First-principles data

We ran r2SCAN meta-GGA on Cu₃UO₄ (copper uranium oxide) (I4/mmm) (remark: doubtful; without LO-TO splitting) and found that its highest phonon wavenumber at q = 0 (without LO–TO splitting) is 485 cm^-1.

We ran r2SCAN meta-GGA on Zn₆SeS₅ (P31m) and found that its highest phonon frequency at q = 0 for the cell used in the calculation is 331.7 cm^-1 and its mixing enthalpy with respect to P63mc ZnS and P63mc ZnSe is 3.695 meV per atom.

We ran PBEsol+DMFT on infinite-layer CaCuO₂ and found that its maximum long-time d-shell magnetic moment in the paramagnetic phase is 0.242 μB, its max. d-shell μ_inst is 0.793 μB and its effective mass enhancement is 2.096.

We ran PET-MAD-S 1.6 (machine-learned potential) on MoW2Ru9 (P-3m1) and found that its stiffness matrix element C44 is 102.8 GPa, its Poisson's ratio from the Hill-averaged bulk and shear moduli is 0.300, its aggregate compressional wave velocity V_P is 5.553 km s⁻¹, its polycrystalline transverse sound velocity is 2.969 km s⁻¹ and its Debye temperature from elastic constants is 408.9 K.

When Ba3La (I4/mmm) is calculated with DFT-LDA, the formation energy is 0.15 eV/atom.

When β-bismuth tetratitanate is calculated with HSE06 hybrid DFT, the lowest zone-center optical phonon frequency (negative if imaginary) is -62.63 cm^-1.

We ran GGA-PBEsol on BaTiMnSb2O (Pmmm) and found that its magnetization M is 0.53 μB per atom.

When CoIr₃Sb₄Te₄ (R3) (-1.2% isotropic strain within the (0001) plane) is calculated with SCAN+rVV10, the volume is 20.8 Å³/atom.

We ran r2SCAN-L on Ni₄CuAgAl₂ intermetallic (Cmmm) and found that its formation energy is -0.26 eV/atom.

We ran DFT-LDA on Zr₃S₂Se₄ (P3m1) and found that its volume is 22.8 Å³/atom.

When Ga₂TaAsO₈ (Cmmm) is calculated with GGA-PBEsol, the directional harmonic mean hole mass ⟨1/m_h*⟩⁻¹ is 1.710 m_e, the G_Hill is 106.8 GPa, the Hill-averaged Young's modulus is 273.4 GPa, the Poisson's ratio from the Hill-averaged bulk and shear moduli is 0.279 and the aggregate compressional wave velocity V_P is 7.028 km s⁻¹.

We ran WC on BaPdGa intermetallic (P-6m2) and found that its formation energy is -0.59 eV/atom.

We ran r2SCAN meta-GGA on ordered ZnS₀.₅Se₀.₅ (R3m) (+1% isotropic strain within the (0001) plane) and found that its length of lattice vector a is 3.946 Å, its lattice constant c is 19.04 Å, its ρ_calc is 4.692 g/cm^3, its average nearest-neighbor distance is 2.370 Å, its shortest bond length from S to its first coordination sphere is 2.331 Å and its distance from S to its farthest first-shell neighbor is 2.383 Å.

When InGa₂AlP₃Sb (Cm) is calculated with SG4, the mixing enthalpy with respect to R3m In₃AlP₃Sb and R3m Ga₃AlP₃Sb is 12.15 meV per atom.

When ordered Hg₀.₇₅Zn₀.₂₅Te (Pm) ([100] axis strained by -3.6%, remaining dimensions unchanged) is calculated with HSE06 hybrid DFT, the calculated energy gap is 0.59 eV.

We ran HSE06 hybrid DFT on GaSbAs₂ (R-3m) and found that its stiffness matrix element C13 is 53.17 GPa, its stiffness matrix element C33 is 131.9 GPa, its stiffness matrix element C44 is 54.05 GPa, its Poisson's ratio from the Hill-averaged bulk and shear moduli is 0.252, its aggregate compressional wave velocity V_P is 4.606 km s⁻¹ and its polycrystalline transverse sound velocity is 2.651 km s⁻¹.